Simulation summary

Calculations on nitrogen incorporated in place of oxygen in a low-density amorphous InGaZnO4 network (mass density 5.24 g/cm³) (O site originally coordinated by two Ga (1.82, 1.89 Å) and one Zn (2.03 Å), Fermi level at the CBM, referenced to ½N2 and ½O2) with HSE06 hybrid DFT (remark: a learned potential made the glass; not checked against measurements, and a related check on crystals missed; a single hole may be bound too weakly; one site in one model) yield a formation energy (charge 0) of 4.67 eV.
With HSE06 hybrid DFT, we obtain for an O vacancy in amorphous Ga-Zn oxide (Ga:Zn = 1:1) (mean over 13 sites with 2 Ga + 1 Zn around the O site, Fermi level at the conduction band minimum, against ½O2) (remark: a learned potential made the glass; not checked against measurements) a formation energy (charge 0) of 3.74 eV.
With optB88-vdW//rev-vdW-DF2, we obtain for CH2NH2(ads) on Mo(110) (remark: the same calculation in rev-vdW-DF2 missed its lab check) a formation energy (against CH4(g), NH3(g) and H2(g)) of -0.06 eV.
With optB88-vdW//rev-vdW-DF2, we obtain for Ru(OH)(ads) on Ru(0001) (remark: the same calculation in rev-vdW-DF2 missed its lab check) a formation energy (against Ru(s), H2O(g) and H2(g)) of 0.39 eV.
Calculations on Rh(CO) adsorbed on Si-terminated MnP-type RhSi(011) (axes b < a < c) with optB88-vdW//rev-vdW-DF2 (remark: the same calculation in rev-vdW-DF2 missed its lab check) yield a formation energy (against Rh(s), CH4(g), H2O(g) and H2(g)) of 1.21 eV.
With r2SCAN meta-GGA, we obtain for self-trapped holes (a peroxide at charge +2) in amorphous In-Ga-Zn oxide (In:Ga:Zn = 3:1:2) (on atoms within a few Å of an O site at the top of the valence band, originally bonded to Ga at 1.97 Å, Zn at 1.97 Å, Zn at 2.01 Å, Zn at 2.03 Å, Fermi level at the conduction band minimum, against the perfect film) (remark: a learned potential made the glass; not checked against measurements, and a related check on crystals missed; a single hole may be bound too weakly; one site in one model; the holes would rather be in the valence band) a formation energy (charge +1) of 1.19 eV.
With r2SCAN+rVV10//rev-vdW-DF2, we obtain for CH2OH on the Al-terminated (001) surface of θ-phase CuAl2 (remark: the same calculation in rev-vdW-DF2 missed its lab check) a formation energy (against CH4(g), H2O(g) and H2(g)) of 0.85 eV.
With HISS, we obtain for interstitial O in a non-crystalline In-Ga-Zn mixed oxide (In:Ga:Zn = 3:1:1 by moles of metal) (at a site where it rests at charge 0 as a peroxide ion, with O bonded to Ga at 1.95 Å, Zn at 2.14 Å, In at 2.30 Å, and O bonded to Zn at 2.09 Å, In at 2.26 Å, In at 2.43 Å, Fermi level at the conduction band minimum, against ½O2) (remark: a learned potential made the glass; not checked against measurements, and a related check on crystals missed; one site in one model; includes a lasting rearrangement of the glass) a formation energy (charge -2) of -1.56 eV.
Calculations on one added water molecule (whole or as two hydroxyls) in amorphous In-Ga-Zn oxide (In:Ga:Zn = 1:1:4) (at a site beside a void where it rests at charge 0 as two hydroxyls, with O bonded to Zn at 2.11 Å, In at 2.26 Å, and O bonded to Zn at 1.97 Å, Zn at 2.08 Å, Zn at 2.18 Å, Fermi level at the conduction band minimum, against water vapour) with r2SCAN meta-GGA (remark: a learned potential made the glass; not checked against measurements, and a related check on crystals missed; without dispersion; one site in one model; includes a lasting rearrangement of the glass) yield a formation energy (charge 0) of -1.14 eV.
With r2SCAN+rVV10//rev-vdW-DF2, we obtain for MoI2 on (110)-oriented tetragonal MoSi2 with a mixed Mo/Si terminating layer (remark: the same calculation in rev-vdW-DF2 missed its lab check) a formation energy (against Mo(s), HI(g) and H2(g)) of -3.05 eV.
With optB88-vdW//rev-vdW-DF2, we obtain for Ni(tmeda)Cl adsorbed on Si-terminated NiSi2(111) (tmeda: tetramethylethylenediamine) (remark: the same calculation in rev-vdW-DF2 missed its lab check) a formation energy (against Ni(s), CH4(g), NH3(g), HCl(g) and H2(g)) of 2.81 eV.
Calculations on RhH(ads) on Rh(111) with r2SCAN+rVV10//rev-vdW-DF2 (remark: the same calculation in rev-vdW-DF2 missed its lab check; the slab's lower magnetic state isn't used) yield a formation energy (against Rh(s) and H2(g)) of 0.94 eV.